Computed values

| Compound | System | Method | Partial charge of the reacting Mo atom at the transition state from Bader analysis [e] | Partial charge of the reacting C atom at the transition state from Bader analysis [e] | Partial charge of the reacting H atom at the transition state from Bader analysis [e] |
|---|---|---|---|---|---|
| clean (110) facet of Mo | reaction SiMe3(NEt2) → C7H18NSi* + H* (by C-H scission; SiMe3(NEt2) = (diethylamino)trimethylsilane), 1.12 nm² cell | r2SCAN+rVV10 | 0.21 | 0.09 | -0.19 |